Computed values

[ωB97M-V//r²SCAN+rVV10] AlMe3 adsorbed on β-Si3N4(0001) with 6.0 NH2 and 6.0 NH per nm², coverage 0.67 per nm², intact (remark: not checked against measurements): adsorption energy (against half a free Al2Me6 molecule) = -0.97 eV
[r²SCAN+rVV10//rev-vdW-DF2] MoCl adsorbed on Mo(110) with an Si precoverage of 14.3 nm⁻², 1.12 nm² cell (remark: the same calculation in rev-vdW-DF2 missed its lab check on clean surfaces; the surface itself rearranges): formation energy (against Mo(s), HCl(g) and H2(g)) = -1.24 eV, change in adsorption energy from the clean surface (positive if weaker) = -0.43 eV
[ωB97M-V/SMD//B3LYP-D4] second intermediate in the aqueous cleavage of the Si-O bond of Si(OH)3-OSi(OH)3 (a cluster model of SiO2) by water (helped by H2SO4), 3 further explicit waters, etchant at 1 mol/L, its parts already together, associative path; at this point: adduct: Si-O Wiberg bond order (bond to the leaving group) = 0.35, intrinsic atomic orbital charge on the central Si = 1.89 e, intrinsic atomic orbital charge on the leaving O = -0.85 e
[r²SCAN+rVV10//PBE0-D3(BJ)] gas-phase reaction Ru(CH2CHCH2)2(cod) → Ru(CH2CHCH2)2 + cod, cod: 1,5-cyclooctadiene (remark: not checked against measurements; a ground state's spin is unsure): reaction enthalpy at 298 K = 251.8 kJ/mol
[DFT-r2SCAN] ZnO, Ga_Zn-Na_Zn complex, charge 0 (remark: such values missed their lab check): initial-state O 1s binding-energy shift from the perfect crystal (one atom 1.2 Å from the defect's centre) = -0.08 eV, initial-state O 1s binding-energy shift from the perfect crystal (mean over 2 atoms 2.5 Å from the defect's centre) = 0.61 eV, initial-state O 1s binding-energy shift from the perfect crystal (one atom 2.7 Å from the defect's centre, the lower in value of 2 sorts there) = -0.85 eV, initial-state O 1s binding-energy shift from the perfect crystal (one atom 2.7 Å from the defect's centre, the higher in value of 2 sorts there) = -0.79 eV, initial-state O 1s binding-energy shift from the perfect crystal (one atom 3.4 Å from the defect's centre) = 0.59 eV, initial-state O 1s binding-energy shift from the perfect crystal (one atom 3.6 Å from the defect's centre, the lower in value of 2 sorts there) = -0.91 eV
[r²SCAN+rVV10 on rescaled rev-vdW-DF2 geometries] C diffusion into the Si-terminated Mo₃Si(110) surface, 1.5 C atoms/nm², from its most stable site up to 2.15 Å deep to that 2.15 to 4.3 Å deep (remark: not checked against measurements): overall barrier (without zero-point energy) = 1.75 eV
[optB88-vdW//rev-vdW-DF2] Al3Ti (I4/mmm), (101) surface, outer planes as cut: Al/Al/Al/Ti at depths of 0.0/0.9/1.8/2.6 Å, axes: 3.8 × 3.8 × 8.6 Å (remark: not checked against measurements): surface energy (at mid-range chemical potentials) = 1.65 J/m²
[r²SCAN+rVV10] rs-MgO (16-f.u. supercell, 4 Mg replaced with Be), one quasi-random cell, (111) film clamped to the lattice of TiN, space group P1 (remark: not checked against measurements; for one orientation of the dopants): share of O in the valence band edge = 0.97, share of O in the conduction band edge = 0.51, share of Mg in the conduction band edge = 0.35, share of Be in the conduction band edge = 0.14